DFT results

According to ωB97M-V//ωB97X-D3(BJ), gaseous MgH(NiPr2) (name: (diisopropylamido)hydridomagnesium) (remark: not checked against measurements) has a vertical ionisation energy (VIE) of 7.28 eV and a first adiabatic ionization energy of 7.01 eV. At the r2SCAN-D4//ωB97X-D3(BJ) level, gaseous Fe(NO)2 (name: dinitrosyliron) (remark: not checked against measurements; an electronic state is unsure) shows a vertical ionisation energy (VIE) of 8.28 eV.